Simulation summary

Y2ZnMnO6 (P2_1/c, no. 14) / r²SCAN+U / valence-band effective DOS at 300 K: 4e+20 cm⁻³ / ΔE to next VB (same spin): 0.00 eV / separation of the valence-band edges of the two spin channels: 0.03 eV
V4O3F9 (P1, no. 1) / r²SCAN+U / valence-band effective DOS at 300 K: 5.5e+20 cm⁻³ / ΔE to next VB (same spin): 0.01 eV / separation of the valence-band edges of the two spin channels: 2.47 eV
RbInUBr6 (P-31c, no. 163) / r²SCAN+U / valence-band effective DOS at 300 K: 1.5e+20 cm⁻³ / ΔE to next VB (same spin): 0.00 eV / separation of the valence-band edges of the two spin channels: 0.22 eV
K4PuO5 (P-1, no. 2) / r2SCAN / valence-band effective DOS at 300 K: 9.5e+20 cm⁻³ / ΔE to next VB (same spin): 0.03 eV / separation of the valence-band edges of the two spin channels: 1.18 eV
Ba2EuO3Br (P4/nmm) / r2SCAN / valence-band effective DOS at 300 K: 1.2e+20 cm⁻³ / ΔE to next VB (same spin): 0.00 eV / separation of the valence-band edges of the two spin channels: 1.11 eV
Na3YPu2S6 (C2/m) / r2SCAN / valence-band effective DOS at 300 K: 4.7e+19 cm⁻³ / ΔE to next VB (same spin): 0.01 eV / separation of the valence-band edges of the two spin channels: 1.74 eV
CeS2Cl5 (P1, no. 1) / r²SCAN+rVV10 / valence-band effective DOS at 300 K: 2.4e+21 cm⁻³ / ΔE to next VB (same spin): 1.77 eV / separation of the valence-band edges of the two spin channels: 1.80 eV
K3Np2O5F2 (I4/mmm) / r2SCAN / valence-band effective DOS at 300 K: 3.2e+20 cm⁻³ / ΔE to next VB (same spin): 0.00 eV / separation of the valence-band edges of the two spin channels: 1.87 eV